Computed values

Task: estimate the HISS result for trigonal NiPtSb2 in P-3m1, trigonal.
Answer: mean density of states in a window of roughly ±0.4 eV centred on E_F 0.317 states/eV per atom

Q: What does hybrid DFT (HSE06) give for trigonal Ga3N2As in P3m1, trigonal (+2% biaxial (10-10) strain at constant perpendicular cell length)?
A: The mean density of states in a window of roughly ±0.4 eV centred on E_F is 0.064 states/eV per atom, the elastic strain energy is 10.72 meV atom⁻¹ and the ⟨σ_∥⟩ (tension positive) is 5.626 GPa.

Task: estimate the DFT (r2SCAN) result for orthorhombic TiWMo2Si8 in Pmmm, orthorhombic.
Answer: mean density of states in a window of roughly ±0.4 eV centred on E_F 0.231 states/eV per atom

Q: What does DFT (LDA) give for tetragonal Sc6Ag4AlIn in I4/mmm, tetragonal (using the Sc6Cu4AlIn cell parameters)?
A: The mean density of states in a window of roughly ±0.4 eV centred on E_F is 0.859 states/eV per atom.

Q: What does HISS give for orthorhombic TaVIr2O8 in Immm, orthorhombic (-0.5% biaxial strain parallel to (001))?
A: The mean density of states in a window of roughly ±0.4 eV centred on E_F is 0.097 states/eV per atom, the largest single-site spin moment (m_max) is 0.990 μ_B, the elastic strain energy is 1.326 meV atom⁻¹ and the ⟨σ_∥⟩ (tension positive) is -4.103 GPa.

Task: estimate the optPBE-vdW result for ZrTi3Zn2N2 in Pm.
Answer: mean density of states in a window of roughly ±0.4 eV centred on E_F 0.589 states/eV per atom and energy of mixing ΔE_mix (reference states: Ti2ZnN and Zr2ZnN, both in space group R-3m) 20.50 meV atom⁻¹

Task: estimate the DFT (PBEsol) result for orthorhombic ZrTaMn2 in Cmmm, orthorhombic (remark: doubtful: it relaxed to a cell whose proportions differ from the given one's by over 8%).
Answer: mean density of states in a window of roughly ±0.4 eV centred on E_F 0.865 states/eV per atom, near-E_F spin polarization -16.97 %, highest Gamma-point phonon wavenumber of the calculated cell 267.7 cm-1 and largest single-site spin moment (m_max) 0.280 μ_B

Task: estimate the r2SCAN+rVV10 result for orthorhombic RhCdIn in Imma, orthorhombic.
Answer: mean density of states in a window of roughly ±0.4 eV centred on E_F 0.333 states/eV per atom and energy of mixing ΔE_mix (reference states: RhIn2 and RhCd2, both in space group I4/mcm) -54.01 meV atom⁻¹

Task: estimate the DFT (LDA) result for Ti2ZnN in Cmcm.
Answer: mean density of states in a window of roughly ±0.4 eV centred on E_F 0.565 states/eV per atom

Task: estimate the mBEEF result for L12 Ni3Ge in Pm-3m, cubic.
Answer: mean density of states in a window of roughly ±0.4 eV centred on E_F 0.627 states/eV per atom

Q: What does DFT (PBEsol) give for PdPtSn2 in Pmn21?
A: The mean density of states in a window of roughly ±0.4 eV centred on E_F is 0.270 states/eV per atom, the highest Gamma-point phonon wavenumber of the calculated cell is 193.4 cm-1 and the energy of mixing ΔE_mix (reference states: PdSn and PtSn, both in space group Pnma) is -11.59 meV atom⁻¹.

Task: estimate the SOGGA result for Pt2PdSn in P4/mmm.
Answer: mean density of states in a window of roughly ±0.4 eV centred on E_F 0.333 states/eV per atom

Q: What does MS0 give for monoclinic HfZrTa2Se8 in C2/m, monoclinic?
A: The mean density of states in a window of roughly ±0.4 eV centred on E_F is 0.346 states/eV per atom.

Q: What does DFT (LDA) give for trigonal Sn2Hg4Se5Te in P3m1, trigonal?
A: The mean density of states in a window of roughly ±0.4 eV centred on E_F is 0.182 states/eV per atom.

Task: estimate the vdW-DF3-opt1 result for orthorhombic Re2S2TeSe in Imm2, orthorhombic.
Answer: mean density of states in a window of roughly ±0.4 eV centred on E_F 0.207 states/eV per atom and energy of mixing ΔE_mix (reference states: ReSTe and ReSSe, both in space group F-43m) 12.60 meV atom⁻¹

Q: What does SG4 give for Sc2GeSe in C2/m?
A: The mean density of states in a window of roughly ±0.4 eV centred on E_F is 0.296 states/eV per atom.

Q: What does DFT (LDA) give for tetragonal NbSiSe in P4/nmm, tetragonal?
A: The mean density of states in a window of roughly ±0.4 eV centred on E_F is 0.457 states/eV per atom.

Q: What does vdW-DF give for WRu3O8 in Immm?
A: The mean density of states in a window of roughly ±0.4 eV centred on E_F is 0.486 states/eV per atom.

Q: What does r2SCAN+rVV10 give for hexagonal YZrB4 in P6/mmm, hexagonal (SL with (m, n) = (2, 2))?
A: The mean density of states in a window of roughly ±0.4 eV centred on E_F is 0.212 states/eV per atom.

Task: estimate the mBEEF result for pyrite-type Ir3Te8 in R-3, rhombohedral.
Answer: mean density of states in a window of roughly ±0.4 eV centred on E_F 0.304 states/eV per atom

Task: estimate the r2SCAN+rVV10 result for orthorhombic SrPtNi in Imma, orthorhombic.
Answer: mean density of states in a window of roughly ±0.4 eV centred on E_F 0.653 states/eV per atom

Q: What does r2SCAN+rVV10 give for orthorhombic Mn6Mo2W in Fmmm, orthorhombic (remark: doubtful)?
A: The mean density of states in a window of roughly ±0.4 eV centred on E_F is 0.846 states/eV per atom, the near-E_F spin polarization is -36.93 % and the largest single-site spin moment (m_max) is 3.171 μ_B.

Q: What does WC give for monoclinic IrPt2 in C2/m, monoclinic?
A: The mean density of states in a window of roughly ±0.4 eV centred on E_F is 1.439 states/eV per atom.

Task: estimate the DFT (LDA) result for antiperovskite Ti3InC in Pm-3m, cubic.
Answer: mean density of states in a window of roughly ±0.4 eV centred on E_F 0.697 states/eV per atom

Task: estimate the r2SCAN+SOC result for orthorhombic HfNbTa2Ge2 in Cmcm, orthorhombic (under 10 GPa pressure).
Answer: mean density of states in a window of roughly ±0.4 eV centred on E_F 0.385 states/eV per atom

Q: What does PBEsol+SOC give for orthorhombic Fe3Co2 in Fmmm, orthorhombic?
A: The mean density of states in a window of roughly ±0.4 eV centred on E_F is 0.946 states/eV per atom, the largest single-site spin moment (m_max) is 2.539 μ_B and the magnitude of the largest atomic orbital magnetic moment is 0.070 μ_B.

Q: What does r2SCAN+D4+SOC give for Ga6PNSb4 in C222?
A: The mean density of states in a window of roughly ±0.4 eV centred on E_F is 0.143 states/eV per atom.

Task: estimate the mBEEF result for tetragonal Ta3C2 in P4/mbm, tetragonal.
Answer: mean density of states in a window of roughly ±0.4 eV centred on E_F 0.385 states/eV per atom

Task: estimate the hybrid DFT (HSE06) result for cubic PdIn2 in Fm-3m, cubic.
Answer: mean density of states in a window of roughly ±0.4 eV centred on E_F 0.338 states/eV per atom

Q: What does DFT (r2SCAN) give for tetragonal HfTi3Zn4 in I4/mmm, tetragonal?
A: The mean density of states in a window of roughly ±0.4 eV centred on E_F is 0.872 states/eV per atom and the highest Gamma-point phonon wavenumber of the calculated cell is 281.4 cm-1.

Q: What does rev-vdW-DF2 give for monoclinic Ru4CuPtAl6 in C2/m, monoclinic?
A: The mean density of states in a window of roughly ±0.4 eV centred on E_F is 0.214 states/eV per atom.

Q: What does hybrid DFT (HSE06) give for trigonal Hf2CrN in P-3m1, trigonal?
A: The mean density of states in a window of roughly ±0.4 eV centred on E_F is 0.398 states/eV per atom and the largest single-site spin moment (m_max) is 4.118 μ_B.